DFT results

formula & case & theory & remark & shift of the valence band edge on doping (aligned at the host's cores) [eV] & spectral weight kept by the valence band edge [%] & share of the valence band edge on S [%] & shift of the conduction band edge on doping (aligned at the host's cores) [eV] & spectral weight kept by the conduction band edge [%] & share of the conduction band edge on S [%] \\
\hline
S-doped GaP (F-43m, 7.7×10²⁰ cm⁻³, 3.12% of P sites substituted) & periodic dopants in charge state q = 0, undoped lattice parameters from r2SCAN, w/o SOC & TASK on r²SCAN geometries & not checked against measurements & -0.070 & 98 & 1.3 & -0.069 & 90 & 3.5 \\